## Y3IrO6 in R-3
r²SCAN shifted to the HSE06 gap results
refractive index in the long-wavelength limit: 2.07
ε∞: 4.27
n at 589 nm: 2.11
double refraction at long wavelengths: 0.057
birefringence (λ = 589 nm): 0.063
Abbe number (νd): 33

## Cu3TiS4 in P-43m
r²SCAN results
magnetization M: 0.09 μB/atom

## Mn3FeO8 in P63mc
r²SCAN+U shifted to the HSE06 gap results
calculated absorption edge offset above Eg: 0.03 eV
direct optical absorption onset E_onset at 10 μm⁻¹: 1.79 eV
direct optical absorption coefficient α at λ = 589 nm: 8.3 per μm
limiting efficiency of a 0.5-micrometre-thick solar cell based on the direct absorption spectrum: 29.2 %

## YRuRhSi2 in I-4m2
r²SCAN results
C11: 300 GPa
C12: 125 GPa
C13: 93.7 GPa
C33: 263 GPa
C44: 93.4 GPa
C66: 138 GPa

## CuCoF4 in Cmmm
r²SCAN+U results
energy separation between the spin-up and spin-down valence band maxima: 0.36 eV
spin splitting between the conduction band edges: 2.56 eV

## CsICl2 in R-3m
r²SCAN+rVV10 results
shortest I–Cl bond length: 2.56 Å
shortest Cs–Cl bond length: 3.46 Å

## MgCrF5 in C2/c
r²SCAN+U results
ΔHf: -3.34 eV per atom

## Sc3NiGa3Si2 in P-62m
r²SCAN results
remark: metallic, and in good metals electrons carry most of the heat
κe (Wiedemann–Franz, 300 K): 23 W m⁻¹ K⁻¹
ratio of bulk to shear moduli (K/G): 1.60
longitudinal sound velocity: 6.20 km s⁻¹
transverse speed of sound: 3.62 km s⁻¹
average sound velocity: 4.02 km s⁻¹
Debye temperature θD: 472 K
minimum lattice thermal conductivity κ_min: 1.2 W m⁻¹ K⁻¹

## FePd8In2 in Immm
r²SCAN results
shortest Fe–Pd bond length: 2.70 Å
Pd–Pd nearest-neighbor distance: 2.70 Å
shortest Pd–In bond length: 2.72 Å

## SrAg2GaAl in P4/nmm
r²SCAN results
absorptive part of the interband relative permittivity at 0.5 eV: 80
absorptive part of the interband relative permittivity at 0.75 eV: 51
absorptive part of the interband relative permittivity at 1 eV: 34
absorptive part of the interband relative permittivity at 1.25 eV: 29
absorptive part of the interband relative permittivity at 1.5 eV: 19
absorptive part of the interband relative permittivity at 2 eV: 10

## EuPdSi in P213
r²SCAN results
⟨V_Bader⟩(Eu): 21.1 Å³
⟨V_Bader⟩(Pd): 25.9 Å³
⟨V_Bader⟩(Si): 19.3 Å³

## CdPtBr5 in C2/c
r²SCAN+rVV10 results
⟨V_Bader⟩(Cd): 18.7 Å³
⟨V_Bader⟩(Pt): 17.7 Å³
⟨V_Bader⟩(Br): 31.8 Å³

## Ca12Co7FeO24 in P2
r²SCAN+U results
magnetization: 0.024 T

## Rb3Li2NpCl9 in P-3m1
r²SCAN+U results
energy above the ground-state hull: 19 meV atom⁻¹
D_calc: 3.24 g/cm3

## Pb2B2O5 in P1
r²SCAN results
⟨V_Bader⟩(Pb): 25.0 Å³
⟨V_Bader⟩(B): 1.4 Å³
⟨V_Bader⟩(O): 13.8 Å³

## Y3Cu2In in P4/mmm
r²SCAN results
C11: 109 GPa
C12: 42.3 GPa
C13: 55.9 GPa
C33: 105 GPa
C44: 41.2 GPa
C66: 37.2 GPa

## YIrSi3 in I4mm
r²SCAN results
atomic volume: 17.0 Å³ per atom

## TiTa5W4 in P4/mmm
r²SCAN results
average net Bader charge per Ti atom: 0.90 e
average net Bader charge per Ta atom: 0.42 e
average net Bader charge per W atom: -0.75 e

## Ca2ZnWO6 in C2/m
r²SCAN results
unsigned quadrupole coupling constant (QCC) of Zn: 5.49 MHz
maximum zinc nuclear quadrupole resonance (NQR) frequency: 1.52 MHz
electric field gradient Vzz at W: 5.38 ×10²¹ V/m²
ηQ(W): 0.92

## Cs2K2Cd3O5 in P-1
r²SCAN results
energy above the ground-state hull: 0.0 meV atom⁻¹
cohesion energy: 2.99 eV per atom
D_calc: 5.18 g/cm3

## LiBiGe3Te5 in R3m
HSE06 results
calculated E_gap: 1.13 eV

## InTeF in P21/m
r²SCAN+rVV10 results
energy above the ground-state hull: 56 meV atom⁻¹
cohesion energy: 3.45 eV per atom
D_calc: 5.81 g/cm3
spin-orbit-corrected formation energy per atom: -1.436 eV per atom

## Sr2CdZn4Sn3 in P-4m2
r²SCAN results
product of resistivity and electron mean free path along the least favourable axis: 79.6 ×10⁻¹⁶ Ω m²

## Na2SiH6 in Fm-3m
r²SCAN results
shortest Si–H bond length: 1.60 Å
shortest Na–H bond length: 2.50 Å

## K2NaMgBr5 in Cmc21
r²SCAN + spin-orbit coupling results
SOC-induced valence-band spin splitting: 23 meV
valence-band spin-splitting coefficient α: 0.24 eV Å
energy separation of the spin-split conduction bands: 0.00 meV

## Co2PdSe4 in Fd-3m
r²SCAN results
average net Bader charge per Co atom: 0.54 e
average net Bader charge per Pd atom: 0.12 e
average net Bader charge per Se atom: -0.30 e

## RbAg2VS4 in Ama2
r²SCAN+rVV10 results
⟨V_Bader⟩(Rb): 29.4 Å³
⟨V_Bader⟩(Ag): 21.5 Å³
⟨V_Bader⟩(V): 9.4 Å³
⟨V_Bader⟩(S): 30.3 Å³

## Zn3PAt3 in Pm
r²SCAN+rVV10 results
shortest Zn–P bond length: 2.29 Å
shortest Zn–At bond length: 2.69 Å

## MnIr2Al8 in Immm, 193Ir Mössbauer spectrum
r²SCAN results
Ir IS vs. Ir metal: 0.55 mm/s

## SrScMg2 in P4/mmm
r²SCAN results
absorptive part of the interband relative permittivity at 3 eV: 5.8
absorptive part of the interband relative permittivity at 5 eV: 3.2

## LiCuRhF6 in C2/c
r²SCAN results
ΔHf: -2.12 eV per atom

## SrLaCu in Pmma
r²SCAN results
⟨V_Bader⟩(Sr): 41.2 Å³
⟨V_Bader⟩(La): 39.4 Å³
⟨V_Bader⟩(Cu): 26.5 Å³